Simulation summary

| Compound | Case | Functional | Remark | Bader charge on Ir in the ground state [e] | Ir Bader charge (core-hole state, incl. hole charge) [e] |
|---|---|---|---|---|---|
| clean Ir(111) | surface Ir atom (bonded to 9 Ir, and to 2 C and Ir of the adsorbate; 0.3 Å above the adsorbate-free surface's top heavy atom) beside intact adsorbed (1,3-cyclohexadiene)(methylcyclopentadienyl)iridium, adsorbed at an areal density of 0.98/nm² | r2SCAN on r2SCAN+rVV10 geometries | partly dissociated, with a bond stretched by over 18% | 0.03 | -0.12 |